1. cubic CSi [F-43m, no. 216], in biaxial tension in (110), equal strains in the plane, free along its normal: DFT-r2SCAN strain energy (at 12% biaxial strain) 426.4 meV/atom, strain energy (at 14% biaxial strain) 553.0 meV/atom, strain energy (at 16% biaxial strain) 687.0 meV/atom, strain energy (at 18% biaxial strain) 825.1 meV/atom, strain energy (at 20% biaxial strain) 964.5 meV/atom, strain energy (at 22% biaxial strain) 1102.1 meV/atom